Computed values

[DFT-PBEsol] Pt2AuZn6 (100) (C2/m, no. 12), 8.1 Å thick: electron work function = 4.5 eV
[r2SCAN+D3(BJ)-ATM+SOC] Hf2NbSnS8 (P2/m, no. 10), ultrathin sheet, 2L: electron work function = 5.6 eV
[DFT (LDA)] MgSiPAs, (010) slab, thickness ≈ 8 Å, indexed as {110} in the underlying tetragonal cell: E_vac − E_VBM = 5.4 eV
[MVS] ErAgTe2 (P-42_1m, no. 113): calculated band gap = 0.6 eV
[HISS] FeCoNi2 (P-3m1), (10-10) surface, 4.3 Å film (remark: doubtful): electron work function = 4.5 eV
[BEEF-vdW] orthorhombic MgGeN2, Au-for-Mg substitution, 1/8 substitution (remark: doubtful: it includes the strain energy of another functional's geometry): ΔE_sub = 5.5 eV
[MACE-MPA-0 (machine-learned potential)] Hg2Mg3STe2Se2 (Pm, no. 6): bulk modulus B = 37 GPa
[r2SCAN+SOC] Nb2W3Mo4 (0001) (P-3m1, no. 164), 16.6 Å thick: density of states within about 0.2 eV of the Fermi energy = 0.591 states/eV per atom
[DFT-PBEsol] Mg2Ni3As (P6_3/mmc, no. 194): elastic tensor component C33 = 280.2 GPa, elastic tensor component C44 = 62.29 GPa, ν (Hill average) = 0.265, longitudinal acoustic velocity (polycrystalline average) = 6.084 km/s, polycrystalline transverse sound velocity = 3.440 km/s, Debye temperature from elastic constants = 481.1 K
[DFT-r2SCAN] Cs2ZnS2 (Ibam, no. 72): unit-cell parameter a = 7.273 Å, b = 13.92 Å, cell length c = 6.389 Å
[DFT-r2SCAN] Sr2BaCd3Pb2Te8 (C2/m, no. 12) (remark: doubtful: the cell and its end members may not have kept one structure): enthalpy of mixing ΔH_mix from the P2/m end members SrBa2PbTe4 and SrCd2PbTe4 = 43.65 meV atom⁻¹
[DFT-r2SCAN] TiF (R-3m), sheet, 4 layers: electron work function = 4.1 eV
[evGW0@r2SCAN] Al2B4N5P (R3, no. 146): calculated band gap = 3.0 eV
[DFT-PBEsol] La2CrGa6 (Fm-3m) (remark: not the ground state): ΔE_f = -0.5 eV atom⁻¹
[PET-OMat-S (machine-learned potential)] LaPt2Zn4 (P4_2/mnm, no. 136): ΔE_f = -0.7 eV atom⁻¹
[rVV10] Li2PtBr6 (P-31m, no. 162), ultrathin sheet, 2L: energy of cleavage = 0.2 J m⁻²
[DFT-r2SCAN] Pt3Ag (P-6m2, no. 187): unit-cell parameter a = 2.761 Å, cell length c = 9.502 Å
[PET-OMat-S (machine-learned potential)] Nb2Mo2S3Se5 (P3m1, no. 156), Ta-for-Nb substitution (site 2 of 2), 1/6 substitution (remark: doubtful: it includes the strain energy of another functional's geometry): ΔE_sub = 0.0 eV
[DFT-PBEsol] SnHgS2 (P-3m1), (11-20) surface, 5.4 Å film: calculated minimum direct band gap = 1.083 eV
[DFT-r2SCAN] K2UO4 (001) (I4/mmm, no. 139), 6.6 Å thick: E_vac − E_VBM = 4.1 eV
[HSE06+D3(BJ)] Te2SeO7 (Pmn21), sheet, 1 layer (remark: doubtful: it includes the strain energy of another functional's geometry): ΔE_f = -0.7 eV atom⁻¹
[PET-OMat-S (machine-learned potential)] FeCoPBr (Pmm2) (remark: doubtful: it includes the strain energy of another functional's geometry): ΔE_f = -0.1 eV atom⁻¹
[rMS-RPBEl] CoPd, (0001) slab, slab thickness ca. 8 Å, Miller indices {111} in the underlying cubic lattice, Ru substitution at the outermost Pd positions: density of states within about 0.2 eV of the Fermi energy = 1.230 states/eV per atom, degree of spin polarisation around E_F = 8.81 %, largest on-site spin moment = 1.967 μB
[DFT-HSE06] ScNbB3 (Cmcm), (001) surface, 10.9 Å film: calculated band gap = 0.0 eV
[DFT-HSE06] Ba3LaAg4 (P4/mmm, no. 123) (remark: doubtful: it includes the strain energy of another functional's geometry): ΔE_f = -0.2 eV atom⁻¹
[PET-OMat-S (machine-learned potential)] Cu3Al2GaTe6 (P31m): volume = 28 Å3/atom
[r2SCAN+rVV10] Ti3Al2 (R-3m, no. 166), Ta-for-Ti substitution (next to 6 Al and 8 Ti), 1/21 substitution: ΔE_sub = 0.5 eV
[DFT-HSE06] ZnAl3, (110) film, about 8 Å thick ({100} on the underlying cubic axes), with Cd for the outermost Al (remark: doubtful): density of states within about 0.2 eV of the Fermi energy = 0.292 states/eV per atom
[DFT-HSE06] MoNiB2, (001) slab, around 13 Å in thickness, indices relative to the ordered structure's axes: electron work function = 4.6 eV
[DFT-PBEsol] La6NbO12 (10-11) (R-3, no. 148), 13.2 Å thick: electron work function = 5.3 eV
[r2SCAN+D3(BJ)-ATM] CdZn2Te3 (Cc, no. 9), Tl-for-Cd substitution, 1/6 substitution (remark: doubtful: the moment doesn't fit the electron count, so bands are partly filled on this k-mesh): calculated widest band gap in the vicinity of the Fermi level = 0.575 eV, calculated ε(lowest unoccupied) − ε(highest occupied) = 0.000 eV
[DFT-PBEsol] Mg2AgGaSe4 (I-42m, no. 121), Pt-for-Ag substitution, 1/8 substitution: net magnetic moment of the simulation cell (spin only) = 1 μB, largest on-site spin moment = 0.421 μB